Computed values

1. ordered Sc₀.₅In₀.₅N [R3̄m], -2.4% biaxial strain in the (0001) plane, other dimensions held: DFT-PBE strain energy 21.30 meV/atom, mean in-plane stress (negative in compression) -12.19 GPa
2. ordered WSe₁.₅Te₀.₅ [P3m1], +1% biaxial strain in the (0001) plane: rev-vdW-DF2 average volume per atom 22.1 A^3/atom
3. FePt₂Ni [Pmmm]: DFT-PBEsol unit-cell parameter a 2.680 angstrom, unit-cell parameter b 3.633 angstrom, unit cell dimension c 5.388 angstrom, ρ 15.98 g/cc, nearest-neighbor distance averaged over all atoms 2.626 angstrom [measured: FePt2Ni (ferronickelplatinum, P4/mmm): density = 15.39 g/cm³]
4. zinc blende HgSe, +2.4% biaxial strain in the (001) plane: DFT (r2SCAN) strain energy 3.427 meV/atom, mean in-plane stress (negative in compression) 0.792 GPa
5. Ir₂Si [P6₃/mmc]: DFT (LDA) density of electronic states g(E) within roughly 0.2 eV on either side of the Fermi level 0.483 states/eV per atom
6. S [P3₁21]: GW (G0W0 from PBE) theoretical electronic band gap 2.90 eV [measured: S (orthorhombic, Fddd): band gap = 2.6 eV]
7. Sc7InN8 [R-3m], +2.25% shear strain between [0001] and [1-100]: DFT-PBE theoretical lowest direct band-gap energy E_dir 1.090 eV
8. 1T-HfS₂: DFT (LDA) average volume per atom 20.7 A^3/atom